Relaxed structures from a DFT study of Mg at the Σ11 (332)[1-10] symmetric tilt grain boundary in fcc Al

They can include metastable forms and reference structures, such as a clean host or a free molecule. Learned potentials proposed many of the starting structures, and made any amorphous part.

A periodic cell (Al203Mg), relaxed in r2SCAN with the first 30 atoms held:
204
Lattice="8.4739 0 0 0 13.2488 0 0 0 29.6866" pbc="T T T"
Al 0.706 9.904 0.593
Al 3.531 9.904 0.593
Al 6.355 9.904 0.593
Al 2.118 12.326 0.633
Al 4.943 12.326 0.633
Al 7.768 12.326 0.633
Al 0.706 1.39 1.273
Al 3.531 1.39 1.273
Al 6.355 1.39 1.273
Al 2.118 3.898 1.685
Al 4.943 3.898 1.685
Al 7.768 3.898 1.685
Al 0.706 6.35 1.852
Al 3.531 6.35 1.852
Al 6.355 6.35 1.852
Al 0.706 12.974 27.834
Al 3.531 12.974 27.834
Al 6.355 12.974 27.834
Al 2.118 10.523 28.001
Al 4.943 10.523 28.001
Al 7.768 10.523 28.001
Al 0.706 8.014 28.413
Al 3.531 8.014 28.413
Al 6.355 8.014 28.413
Al 0.706 3.279 29.094
Al 3.531 3.279 29.094
Al 6.355 3.279 29.094
Al 2.118 5.701 29.053
Al 4.943 5.701 29.053
Al 7.768 5.701 29.053
Al 2.125 8.664 2.559
Al 4.95 8.664 2.56
Al 7.774 8.664 2.56
Al 0.712 11.172 2.965
Al 3.537 11.171 2.965
Al 6.361 11.171 2.966
Al 2.124 0.272 3.388
Al 4.947 0.272 3.388
Al 7.773 0.273 3.388
Al 0.717 2.686 3.803
Al 3.542 2.686 3.804
Al 6.367 2.687 3.803
Al 2.136 5.118 4.164
Al 4.96 5.118 4.164
Al 7.784 5.118 4.164
Al 0.721 7.474 4.64
Al 3.546 7.474 4.641
Al 6.369 7.476 4.641
Al 2.131 9.909 5.07
Al 4.956 9.909 5.07
Al 7.781 9.91 5.069
Al 0.723 12.318 5.534
Al 3.547 12.319 5.533
Al 6.373 12.318 5.533
Al 2.135 1.483 5.934
Al 4.959 1.485 5.931
Al 7.784 1.484 5.932
Al 0.727 3.886 6.344
Al 3.552 3.885 6.344
Al 6.376 3.886 6.341
Al 2.146 6.277 6.766
Al 4.97 6.276 6.765
Al 7.794 6.276 6.765
Al 0.734 8.688 7.176
Al 3.557 8.689 7.176
Al 6.383 8.691 7.181
Al 2.142 11.097 7.644
Al 4.97 11.097 7.641
Al 7.792 11.096 7.64
Al 0.732 0.266 8.073
Al 3.556 0.266 8.074
Al 6.381 0.269 8.067
Al 2.15 2.654 8.512
Al 4.974 2.653 8.507
Al 7.798 2.653 8.507
Al 0.742 5.058 8.912
Al 3.565 5.058 8.912
Al 6.391 5.055 8.906
Al 2.154 7.473 9.3
Al 4.979 7.471 9.299
Al 7.804 7.471 9.298
Al 0.744 9.869 9.739
Al 3.571 9.869 9.739
Al 6.395 9.877 9.75
Al 2.157 12.315 10.199
Al 4.985 12.32 10.179
Al 7.801 12.32 10.18
Al 0.74 1.425 10.697
Al 3.57 1.423 10.697
Al 6.393 1.425 10.696
Al 4.982 3.862 11.044
Al 7.809 3.861 11.045
Al 2.158 3.858 11.052
Al 0.751 6.279 11.448
Al 3.575 6.278 11.447
Al 6.4 6.272 11.447
Al 2.165 8.623 11.872
Al 4.994 8.619 11.871
Al 7.808 8.62 11.87
Al 0.716 11.081 12.215
Al 3.611 11.08 12.215
Al 6.4 11.132 12.254
Al 5.03 0.195 13.037
Al 7.786 0.193 13.039
Mg 2.17 0.098 13.159
Al 0.743 2.674 13.177
Al 3.601 2.675 13.177
Al 6.408 2.677 13.173
Al 2.164 5.188 13.572
Al 4.987 5.195 13.575
Al 7.817 5.195 13.574
Al 0.763 7.514 14.202
Al 3.579 7.515 14.201
Al 6.408 7.507 14.206
Al 5.001 9.926 14.244
Al 7.818 9.926 14.242
Al 2.171 9.97 14.225
Al 2.175 3.308 15.442
Al 6.411 0.902 15.514
Al 5.007 3.328 15.454
Al 7.816 3.328 15.453
Al 0.731 0.927 15.574
Al 3.618 0.925 15.574
Al 2.169 11.849 16.104
Al 4.998 11.822 16.113
Al 7.814 11.822 16.112
Al 0.763 9.327 16.515
Al 3.579 9.327 16.514
Al 6.408 9.321 16.527
Al 2.171 6.867 16.666
Al 4.994 6.866 16.67
Al 7.822 6.867 16.673
Al 0.756 4.563 17.415
Al 3.577 4.561 17.416
Al 6.403 4.562 17.424
Al 2.167 2.061 17.837
Al 4.997 2.062 17.841
Al 7.81 2.06 17.84
Al 0.753 12.942 18.238
Al 3.58 12.943 18.238
Al 6.404 12.943 18.238
Al 2.161 10.525 18.642
Al 4.986 10.524 18.644
Al 7.811 10.524 18.644
Al 0.743 8.088 18.997
Al 3.567 8.088 18.996
Al 6.392 8.086 19.001
Al 2.158 5.736 19.498
Al 4.98 5.735 19.498
Al 7.808 5.735 19.498
Al 0.748 3.303 19.934
Al 3.572 3.302 19.934
Al 6.396 3.303 19.94
Al 2.156 0.887 20.387
Al 4.98 0.888 20.391
Al 7.805 0.887 20.39
Al 0.744 11.718 20.779
Al 3.568 11.718 20.779
Al 6.392 11.718 20.776
Al 2.15 9.312 21.18
Al 4.975 9.311 21.18
Al 7.801 9.311 21.181
Al 0.733 6.923 21.616
Al 3.557 6.924 21.616
Al 6.381 6.923 21.617
Al 2.145 4.507 22.044
Al 4.968 4.507 22.044
Al 7.794 4.507 22.044
Al 0.736 2.099 22.503
Al 3.56 2.099 22.502
Al 6.385 2.099 22.504
Al 2.147 12.929 22.92
Al 4.972 12.928 22.92
Al 7.795 12.928 22.92
Al 0.728 10.535 23.343
Al 3.552 10.535 23.344
Al 6.377 10.535 23.344
Al 2.135 8.132 23.754
Al 4.961 8.132 23.753
Al 7.784 8.132 23.753
Al 0.724 5.715 24.153
Al 3.547 5.715 24.153
Al 6.372 5.714 24.155
Al 2.132 3.307 24.616
Al 4.957 3.306 24.616
Al 7.781 3.307 24.616
Al 0.722 0.869 25.042
Al 3.547 0.868 25.041
Al 6.371 0.869 25.041
Al 2.137 11.759 25.522
Al 4.961 11.758 25.523
Al 7.786 11.757 25.522
Al 0.717 9.322 25.882
Al 3.542 9.322 25.883
Al 6.367 9.323 25.883
Al 2.124 6.907 26.298
Al 4.948 6.907 26.297
Al 7.774 6.908 26.297
Al 0.712 4.557 26.724
Al 3.537 4.557 26.724
Al 6.361 4.556 26.723
Al 2.125 2.043 27.125
Al 4.951 2.044 27.125
Al 7.775 2.045 27.125

A periodic cell (Al203Mg), relaxed in r2SCAN with the first 30 atoms held:
204
Lattice="8.4739 0 0 0 13.2488 0 0 0 29.6866" pbc="T T T"
Al 0.706 9.904 0.593
Al 3.531 9.904 0.593
Al 6.355 9.904 0.593
Al 2.118 12.326 0.633
Al 4.943 12.326 0.633
Al 7.768 12.326 0.633
Al 0.706 1.39 1.273
Al 3.531 1.39 1.273
Al 6.355 1.39 1.273
Al 2.118 3.898 1.685
Al 4.943 3.898 1.685
Al 7.768 3.898 1.685
Al 0.706 6.35 1.852
Al 3.531 6.35 1.852
Al 6.355 6.35 1.852
Al 0.706 12.974 27.834
Al 3.531 12.974 27.834
Al 6.355 12.974 27.834
Al 2.118 10.523 28.001
Al 4.943 10.523 28.001
Al 7.768 10.523 28.001
Al 0.706 8.014 28.413
Al 3.531 8.014 28.413
Al 6.355 8.014 28.413
Al 0.706 3.279 29.094
Al 3.531 3.279 29.094
Al 6.355 3.279 29.094
Al 2.118 5.701 29.053
Al 4.943 5.701 29.053
Al 7.768 5.701 29.053
Al 2.126 8.666 2.562
Al 4.95 8.665 2.561
Al 7.774 8.664 2.56
Al 0.711 11.173 2.965
Al 3.536 11.173 2.964
Al 6.359 11.172 2.965
Al 2.122 0.271 3.387
Al 4.947 0.272 3.388
Al 7.772 0.272 3.387
Al 0.716 2.687 3.801
Al 3.541 2.686 3.801
Al 6.366 2.686 3.801
Al 2.136 5.121 4.162
Al 4.961 5.121 4.162
Al 7.785 5.121 4.162
Al 0.722 7.479 4.642
Al 3.546 7.48 4.641
Al 6.37 7.48 4.641
Al 2.132 9.914 5.072
Al 4.956 9.914 5.07
Al 7.781 9.914 5.07
Al 0.724 12.319 5.535
Al 3.547 12.319 5.533
Al 6.372 12.319 5.533
Al 2.135 1.483 5.928
Al 4.959 1.485 5.927
Al 7.784 1.484 5.928
Al 0.727 3.888 6.337
Al 3.551 3.889 6.336
Al 6.376 3.889 6.336
Al 2.145 6.282 6.762
Al 4.971 6.282 6.763
Al 7.796 6.282 6.763
Al 0.735 8.699 7.183
Al 3.559 8.7 7.182
Al 6.384 8.7 7.183
Al 2.144 11.101 7.648
Al 4.968 11.102 7.644
Al 7.793 11.102 7.649
Al 0.732 0.266 8.069
Al 3.557 0.266 8.069
Al 6.381 0.266 8.067
Al 2.149 2.652 8.492
Al 4.975 2.653 8.494
Al 7.8 2.651 8.492
Al 0.742 5.061 8.899
Al 3.569 5.061 8.898
Al 6.392 5.06 8.898
Al 2.155 7.482 9.296
Al 4.98 7.483 9.291
Al 7.805 7.482 9.295
Al 0.748 9.887 9.764
Al 3.574 9.886 9.758
Al 6.396 9.886 9.759
Al 2.158 12.32 10.194
Al 4.982 12.318 10.188
Al 7.807 12.32 10.194
Al 0.742 1.421 10.68
Al 3.567 1.42 10.683
Al 6.392 1.419 10.682
Al 2.161 3.849 11.018
Al 7.807 3.849 11.017
Al 4.985 3.853 11.021
Al 0.753 6.276 11.436
Al 3.581 6.281 11.426
Al 6.401 6.281 11.427
Al 2.176 8.638 11.872
Al 4.992 8.629 11.872
Al 7.807 8.639 11.872
Al 0.754 11.143 12.274
Al 3.583 11.141 12.269
Al 6.401 11.14 12.27
Al 2.174 0.195 13.02
Al 4.998 0.19 13.025
Al 7.822 0.195 13.021
Al 0.761 2.642 13.153
Al 3.589 2.647 13.156
Al 6.407 2.646 13.155
Al 2.196 5.115 13.512
Al 4.992 5.148 13.523
Al 7.79 5.116 13.513
Al 3.616 7.467 14.228
Al 6.382 7.467 14.227
Al 4.999 9.911 14.25
Mg 0.761 7.446 14.259
Al 2.191 9.932 14.253
Al 7.808 9.932 14.252
Al 2.174 3.294 15.437
Al 5.001 3.304 15.434
Al 7.827 3.295 15.438
Al 0.764 0.885 15.489
Al 3.589 0.886 15.489
Al 6.414 0.885 15.488
Al 2.172 11.827 16.12
Al 4.996 11.822 16.113
Al 7.821 11.826 16.121
Al 0.761 9.343 16.547
Al 3.587 9.324 16.538
Al 6.407 9.325 16.538
Al 4.998 6.868 16.725
Al 2.195 6.879 16.785
Al 7.799 6.88 16.787
Al 0.756 4.542 17.404
Al 3.582 4.537 17.41
Al 6.403 4.537 17.41
Al 2.168 2.035 17.817
Al 4.993 2.037 17.815
Al 7.818 2.036 17.817
Al 0.756 12.935 18.239
Al 3.582 12.935 18.236
Al 6.403 12.935 18.238
Al 2.168 10.527 18.658
Al 4.988 10.524 18.656
Al 7.809 10.527 18.657
Al 0.745 8.099 19.041
Al 3.574 8.095 19.029
Al 6.389 8.094 19.027
Al 2.158 5.725 19.497
Al 4.984 5.725 19.497
Al 7.808 5.725 19.498
Al 0.748 3.292 19.922
Al 3.574 3.291 19.924
Al 6.397 3.291 19.924
Al 2.156 0.885 20.386
Al 4.981 0.886 20.386
Al 7.806 0.885 20.386
Al 0.745 11.72 20.785
Al 3.569 11.72 20.785
Al 6.393 11.72 20.785
Al 2.154 9.314 21.198
Al 4.977 9.316 21.2
Al 7.801 9.313 21.198
Al 0.733 6.915 21.62
Al 3.559 6.917 21.62
Al 6.383 6.916 21.62
Al 2.144 4.498 22.039
Al 4.97 4.499 22.039
Al 7.794 4.498 22.04
Al 0.736 2.095 22.5
Al 3.561 2.095 22.5
Al 6.385 2.095 22.5
Al 2.147 12.929 22.921
Al 4.971 12.929 22.922
Al 7.797 12.929 22.921
Al 0.73 10.537 23.352
Al 3.554 10.538 23.353
Al 6.377 10.538 23.354
Al 2.137 8.127 23.758
Al 4.962 8.127 23.76
Al 7.786 8.127 23.759
Al 0.724 5.709 24.153
Al 3.549 5.709 24.153
Al 6.373 5.708 24.152
Al 2.132 3.302 24.614
Al 4.957 3.303 24.615
Al 7.782 3.303 24.615
Al 0.722 0.869 25.041
Al 3.546 0.87 25.041
Al 6.371 0.869 25.042
Al 2.137 11.76 25.525
Al 4.961 11.759 25.526
Al 7.786 11.76 25.526
Al 0.718 9.321 25.884
Al 3.543 9.322 25.884
Al 6.366 9.322 25.885
Al 2.125 6.904 26.298
Al 4.949 6.903 26.298
Al 7.773 6.904 26.298
Al 0.713 4.553 26.722
Al 3.538 4.553 26.722
Al 6.362 4.552 26.721
Al 2.126 2.043 27.126
Al 4.95 2.044 27.125
Al 7.775 2.043 27.126

A periodic cell (Al203Mg), relaxed in r2SCAN with the first 30 atoms held:
204
Lattice="8.4739 0 0 0 13.2488 0 0 0 29.6866" pbc="T T T"
Al 0.706 9.904 0.593
Al 3.531 9.904 0.593
Al 6.355 9.904 0.593
Al 2.118 12.326 0.633
Al 4.943 12.326 0.633
Al 7.768 12.326 0.633
Al 0.706 1.39 1.273
Al 3.531 1.39 1.273
Al 6.355 1.39 1.273
Al 2.118 3.898 1.685
Al 4.943 3.898 1.685
Al 7.768 3.898 1.685
Al 0.706 6.35 1.852
Al 3.531 6.35 1.852
Al 6.355 6.35 1.852
Al 0.706 12.974 27.834
Al 3.531 12.974 27.834
Al 6.355 12.974 27.834
Al 2.118 10.523 28.001
Al 4.943 10.523 28.001
Al 7.768 10.523 28.001
Al 0.706 8.014 28.413
Al 3.531 8.014 28.413
Al 6.355 8.014 28.413
Al 0.706 3.279 29.094
Al 3.531 3.279 29.094
Al 6.355 3.279 29.094
Al 2.118 5.701 29.053
Al 4.943 5.701 29.053
Al 7.768 5.701 29.053
Al 2.126 8.668 2.563
Al 4.949 8.668 2.563
Al 7.775 8.668 2.562
Al 0.711 11.179 2.965
Al 3.536 11.18 2.965
Al 6.36 11.179 2.966
Al 2.122 0.283 3.39
Al 4.948 0.282 3.39
Al 7.772 0.282 3.391
Al 0.718 2.698 3.806
Al 3.542 2.698 3.805
Al 6.367 2.697 3.806
Al 2.137 5.133 4.165
Al 4.961 5.134 4.164
Al 7.786 5.133 4.165
Al 0.723 7.49 4.647
Al 3.547 7.491 4.647
Al 6.372 7.49 4.646
Al 2.133 9.926 5.073
Al 4.957 9.927 5.072
Al 7.781 9.927 5.072
Al 0.723 12.335 5.534
Al 3.548 12.335 5.534
Al 6.372 12.336 5.533
Al 2.135 1.504 5.934
Al 4.96 1.504 5.933
Al 7.785 1.504 5.933
Al 0.729 3.909 6.348
Al 3.551 3.91 6.347
Al 6.377 3.908 6.344
Al 2.147 6.3 6.772
Al 4.971 6.301 6.773
Al 7.796 6.301 6.773
Al 0.737 8.716 7.189
Al 3.56 8.717 7.188
Al 6.385 8.716 7.188
Al 2.145 11.125 7.645
Al 4.968 11.123 7.645
Al 7.795 11.123 7.645
Al 0.734 0.293 8.069
Al 3.557 0.294 8.068
Al 6.382 0.293 8.068
Al 2.151 2.686 8.511
Al 4.978 2.684 8.507
Al 7.801 2.683 8.505
Al 0.743 5.091 8.921
Al 3.569 5.092 8.921
Al 6.393 5.088 8.913
Al 2.157 7.504 9.312
Al 4.976 7.505 9.307
Al 7.811 7.505 9.307
Al 0.748 9.913 9.759
Al 3.571 9.914 9.758
Al 6.397 9.913 9.752
Al 2.158 12.352 10.188
Al 4.983 12.353 10.186
Al 7.81 12.352 10.185
Al 0.744 1.455 10.678
Al 3.567 1.456 10.681
Al 6.393 1.459 10.681
Al 4.985 3.896 11.05
Al 2.162 3.9 11.059
Al 7.814 3.896 11.051
Al 6.405 6.322 11.441
Al 0.757 6.307 11.485
Al 3.577 6.307 11.485
Al 2.167 8.666 11.877
Al 4.995 8.675 11.866
Al 7.815 8.674 11.866
Al 0.754 11.171 12.259
Al 3.581 11.172 12.259
Al 6.404 11.172 12.257
Al 2.177 0.221 12.997
Al 5.003 0.225 12.994
Al 7.822 0.226 12.994
Al 0.767 2.662 13.159
Al 3.587 2.667 13.159
Al 6.413 2.683 13.156
Al 5.037 5.22 13.581
Al 7.774 5.221 13.582
Mg 2.168 5.201 13.814
Al 0.73 7.587 14.191
Al 3.619 7.585 14.193
Al 6.411 7.556 14.209
Al 2.174 9.968 14.242
Al 5.005 9.97 14.241
Al 7.819 9.972 14.241
Al 4.992 3.279 15.416
Al 7.845 3.28 15.414
Al 0.745 0.796 15.474
Al 3.617 0.796 15.474
Al 6.418 0.855 15.479
Al 2.181 3.082 15.492
Al 2.174 11.786 16.156
Al 5.008 11.784 16.162
Al 7.814 11.784 16.161
Al 0.761 9.301 16.523
Al 3.588 9.301 16.524
Al 6.412 9.295 16.528
Al 2.174 6.856 16.637
Al 5.002 6.835 16.661
Al 7.822 6.836 16.662
Al 0.775 4.523 17.368
Al 3.567 4.522 17.368
Al 6.408 4.517 17.383
Al 4.991 2.012 17.8
Al 7.824 2.012 17.8
Al 2.169 1.983 17.871
Al 0.754 12.903 18.259
Al 3.587 12.903 18.258
Al 6.408 12.916 18.26
Al 2.164 10.486 18.659
Al 4.99 10.483 18.663
Al 7.812 10.484 18.663
Al 6.396 8.049 18.996
Al 0.746 8.051 18.996
Al 3.571 8.051 18.996
Al 2.16 5.694 19.47
Al 4.983 5.693 19.469
Al 7.812 5.692 19.47
Al 0.746 3.267 19.918
Al 3.577 3.268 19.916
Al 6.399 3.265 19.908
Al 2.157 0.851 20.409
Al 4.983 0.863 20.389
Al 7.807 0.864 20.39
Al 0.744 11.687 20.789
Al 3.57 11.687 20.788
Al 6.394 11.69 20.787
Al 2.154 9.28 21.188
Al 4.978 9.278 21.187
Al 7.802 9.278 21.187
Al 0.735 6.889 21.605
Al 3.56 6.89 21.605
Al 6.384 6.889 21.602
Al 2.146 4.479 22.027
Al 4.971 4.479 22.028
Al 7.794 4.479 22.028
Al 0.736 2.078 22.5
Al 3.561 2.079 22.5
Al 6.386 2.077 22.497
Al 2.148 12.907 22.928
Al 4.972 12.909 22.922
Al 7.797 12.909 22.923
Al 0.728 10.513 23.349
Al 3.554 10.514 23.348
Al 6.377 10.513 23.349
Al 2.137 8.108 23.752
Al 4.961 8.106 23.751
Al 7.786 8.107 23.753
Al 0.724 5.694 24.145
Al 3.549 5.695 24.144
Al 6.373 5.694 24.145
Al 2.132 3.29 24.609
Al 4.956 3.29 24.61
Al 7.782 3.29 24.611
Al 0.721 0.857 25.043
Al 3.546 0.856 25.043
Al 6.371 0.857 25.041
Al 2.137 11.746 25.525
Al 4.961 11.746 25.523
Al 7.785 11.746 25.524
Al 0.718 9.309 25.883
Al 3.543 9.31 25.883
Al 6.368 9.309 25.884
Al 2.124 6.895 26.294
Al 4.949 6.894 26.295
Al 7.774 6.895 26.296
Al 0.712 4.547 26.719
Al 3.537 4.546 26.719
Al 6.362 4.546 26.718
Al 2.124 2.04 27.124
Al 4.95 2.04 27.125
Al 7.774 2.04 27.125

A periodic cell (Al203Mg), relaxed in r2SCAN with the first 30 atoms held:
204
Lattice="8.4739 0 0 0 13.2488 0 0 0 29.6866" pbc="T T T"
Al 0.706 9.904 0.593
Al 3.531 9.904 0.593
Al 6.355 9.904 0.593
Al 2.118 12.326 0.633
Al 4.943 12.326 0.633
Al 7.768 12.326 0.633
Al 0.706 1.39 1.273
Al 3.531 1.39 1.273
Al 6.355 1.39 1.273
Al 2.118 3.898 1.685
Al 4.943 3.898 1.685
Al 7.768 3.898 1.685
Al 0.706 6.35 1.852
Al 3.531 6.35 1.852
Al 6.355 6.35 1.852
Al 0.706 12.974 27.834
Al 3.531 12.974 27.834
Al 6.355 12.974 27.834
Al 2.118 10.523 28.001
Al 4.943 10.523 28.001
Al 7.768 10.523 28.001
Al 0.706 8.014 28.413
Al 3.531 8.014 28.413
Al 6.355 8.014 28.413
Al 0.706 3.279 29.094
Al 3.531 3.279 29.094
Al 6.355 3.279 29.094
Al 2.118 5.701 29.053
Al 4.943 5.701 29.053
Al 7.768 5.701 29.053
Al 2.125 8.665 2.56
Al 4.95 8.664 2.56
Al 7.774 8.665 2.56
Al 0.711 11.172 2.964
Al 3.537 11.173 2.965
Al 6.36 11.172 2.966
Al 2.123 0.271 3.387
Al 4.948 0.272 3.389
Al 7.772 0.272 3.388
Al 0.718 2.687 3.803
Al 3.542 2.688 3.801
Al 6.366 2.688 3.801
Al 2.137 5.124 4.163
Al 4.961 5.123 4.162
Al 7.785 5.124 4.162
Al 0.722 7.48 4.641
Al 3.546 7.481 4.641
Al 6.37 7.481 4.641
Al 2.132 9.914 5.072
Al 4.956 9.915 5.071
Al 7.781 9.914 5.072
Al 0.722 12.317 5.531
Al 3.548 12.319 5.536
Al 6.372 12.32 5.535
Al 2.135 1.485 5.928
Al 4.961 1.487 5.932
Al 7.784 1.485 5.928
Al 0.728 3.892 6.339
Al 3.554 3.894 6.337
Al 6.375 3.893 6.338
Al 2.147 6.286 6.764
Al 4.972 6.287 6.761
Al 7.795 6.286 6.764
Al 0.736 8.699 7.182
Al 3.559 8.7 7.183
Al 6.385 8.7 7.184
Al 2.143 11.102 7.646
Al 4.968 11.103 7.648
Al 7.793 11.102 7.647
Al 0.731 0.264 8.063
Al 3.558 0.269 8.074
Al 6.381 0.269 8.073
Al 2.154 2.66 8.493
Al 4.975 2.656 8.505
Al 7.795 2.659 8.495
Al 0.743 5.072 8.904
Al 3.571 5.071 8.899
Al 6.388 5.07 8.9
Al 2.154 7.482 9.301
Al 4.98 7.484 9.296
Al 7.805 7.483 9.302
Al 0.746 9.884 9.757
Al 3.571 9.886 9.761
Al 6.397 9.886 9.759
Al 2.157 12.319 10.192
Al 4.981 12.325 10.193
Al 7.805 12.319 10.191
Al 0.741 1.419 10.645
Al 3.559 1.424 10.705
Al 6.395 1.423 10.706
Al 2.176 3.877 11.017
Al 4.986 3.868 11.034
Al 7.796 3.876 11.018
Al 3.581 6.288 11.442
Al 6.401 6.288 11.444
Al 0.753 6.279 11.457
Al 2.167 8.634 11.873
Al 4.99 8.633 11.876
Al 7.812 8.634 11.874
Al 0.754 11.125 12.257
Al 3.581 11.135 12.263
Al 6.399 11.135 12.263
Al 4.997 0.186 13.041
Al 2.186 0.148 13.058
Al 7.809 0.147 13.054
Mg 0.759 2.659 13.173
Al 3.614 2.667 13.174
Al 6.378 2.668 13.174
Al 2.188 5.201 13.576
Al 4.992 5.191 13.57
Al 7.797 5.202 13.575
Al 0.76 7.508 14.204
Al 3.589 7.508 14.214
Al 6.408 7.508 14.21
Al 2.174 9.926 14.243
Al 4.998 9.929 14.248
Al 7.822 9.926 14.244
Al 0.763 0.899 15.536
Al 3.589 0.897 15.5
Al 6.413 0.898 15.497
Al 2.195 3.328 15.475
Al 5 3.319 15.465
Al 7.802 3.329 15.476
Al 2.171 11.825 16.102
Al 4.995 11.824 16.112
Al 7.818 11.825 16.102
Al 0.761 9.316 16.522
Al 3.583 9.317 16.525
Al 6.412 9.316 16.526
Al 2.172 6.855 16.674
Al 4.997 6.861 16.679
Al 7.823 6.855 16.672
Al 0.755 4.553 17.439
Al 3.584 4.558 17.432
Al 6.399 4.558 17.431
Al 2.169 2.038 17.835
Al 4.992 2.038 17.831
Al 7.815 2.037 17.835
Al 0.754 12.927 18.236
Al 3.58 12.93 18.233
Al 6.405 12.929 18.233
Al 2.161 10.516 18.644
Al 4.987 10.517 18.646
Al 7.812 10.515 18.643
Al 0.744 8.079 19
Al 3.568 8.08 19.003
Al 6.393 8.08 19.003
Al 2.159 5.729 19.505
Al 4.982 5.73 19.51
Al 7.806 5.729 19.505
Al 0.749 3.288 19.937
Al 3.574 3.291 19.935
Al 6.396 3.29 19.935
Al 2.155 0.876 20.388
Al 4.981 0.876 20.387
Al 7.806 0.876 20.389
Al 0.743 11.71 20.778
Al 3.568 11.71 20.776
Al 6.393 11.71 20.776
Al 2.151 9.306 21.181
Al 4.976 9.306 21.184
Al 7.801 9.306 21.183
Al 0.734 6.918 21.618
Al 3.558 6.919 21.622
Al 6.382 6.919 21.622
Al 2.145 4.5 22.044
Al 4.97 4.5 22.047
Al 7.794 4.5 22.044
Al 0.736 2.09 22.503
Al 3.562 2.09 22.503
Al 6.385 2.091 22.503
Al 2.147 12.921 22.92
Al 4.971 12.921 22.919
Al 7.796 12.921 22.919
Al 0.727 10.531 23.345
Al 3.552 10.531 23.344
Al 6.376 10.531 23.344
Al 2.135 8.127 23.756
Al 4.96 8.127 23.756
Al 7.785 8.127 23.757
Al 0.723 5.711 24.153
Al 3.547 5.711 24.154
Al 6.372 5.711 24.155
Al 2.133 3.301 24.616
Al 4.957 3.301 24.616
Al 7.781 3.301 24.616
Al 0.722 0.864 25.042
Al 3.547 0.864 25.042
Al 6.371 0.864 25.042
Al 2.136 11.755 25.523
Al 4.961 11.755 25.523
Al 7.786 11.755 25.523
Al 0.718 9.321 25.884
Al 3.542 9.321 25.883
Al 6.368 9.321 25.883
Al 2.124 6.906 26.297
Al 4.949 6.906 26.296
Al 7.773 6.906 26.297
Al 0.712 4.554 26.722
Al 3.538 4.555 26.723
Al 6.361 4.555 26.723
Al 2.126 2.042 27.126
Al 4.95 2.043 27.125
Al 7.774 2.044 27.125
